First-principles data

When a Ga atom (bonded to 4 O; 3.15 Å from the defect) at interstitial H (charge -1; as H on metal; nearest metals Zn at 1.8 Å, In at 2.0 Å, Ga at 2.8 Å, Ga at 3.1 Å and In at 3.2 Å) in amorphous InGaZnO4 is calculated with HSE06 on r2SCAN geometries (remark: such values missed their lab check; a learned potential made the glass; usually not the lowest form at this charge), the C_Q (e²qQ/h) of ⁷¹Ga is 8.4 MHz.